Calculated properties

Si-site-doped SiGe (F-43m) with 2.2×10²⁰ B atoms per cm³ (0.926% of that sublattice), ordered alloy, periodic array of neutral dopants, at the undoped r2SCAN lattice, no spin-orbit coupling by TASK on r²SCAN geometries (remark: not checked against measurements) => energy of the conduction valley at L relative to the band edge (undoped host) 0.541 eV, change on doping in the energy of the conduction valley at L relative to the band edge -0.011 eV
Si-site-doped SiGe (F-43m) with 2.2×10²⁰ C atoms per cm³ (0.926% of that sublattice), ordered alloy, periodic array of neutral dopants, at the undoped r2SCAN lattice, no spin-orbit coupling by LAK on r²SCAN geometries (remark: not checked against measurements) => energy of the conduction valley at L relative to the band edge (undoped host) 0.451 eV, change on doping in the energy of the conduction valley at L relative to the band edge -0.061 eV
Si-site-doped SiGe (F-43m) with 7.3×10²⁰ Sn atoms per cm³ (3.12% of that sublattice), ordered alloy, periodic array of neutral dopants, at the undoped r2SCAN lattice, no spin-orbit coupling by LAK on r²SCAN geometries (remark: not checked against measurements) => energy of the conduction valley at L relative to the band edge (undoped host) 0.451 eV, change on doping in the energy of the conduction valley at L relative to the band edge 0.018 eV
Ge-site-doped SiGe (F-43m) with 8.7×10²⁰ P atoms per cm³ (3.7% of that sublattice), ordered alloy, periodic array of neutral dopants, at the undoped r2SCAN lattice, no spin-orbit coupling by HSE06 on r²SCAN geometries (remark: not checked against measurements) => energy of the conduction valley at L relative to the band edge (undoped host) 0.430 eV, change on doping in the energy of the conduction valley at L relative to the band edge -0.021 eV